Simulation summary

1. Y2CoMnO6 (space group R-3, No. 148): r2SCAN-L density of states within about 0.2 eV of the Fermi level 0.166 states/eV per atom, spin polarisation near the Fermi level 99.98 %, largest spin moment on one atom 3.087 μB
2. CoAgRu6 (space group P2/m, No. 10): GGA-PBEsol density of states within about 0.2 eV of the Fermi level 1.077 states/eV per atom, spin polarisation near the Fermi level -16.73 %, largest spin moment on one atom 1.479 μB
3. α-quartz SiO2 (space group P3221), +3.6% shear strain between [11-20] and [0001]: non-SCC DFTB (tight binding) energy relative to the unstrained cell 2.313 meV/atom, shear stress 1.644 GPa
4. ordered In0.5Al0.5As (space group P3m1, No. 156), (11-20) in-plane biaxial strain of -2%: evGW0@r2SCAN calculated band gap 1.6 eV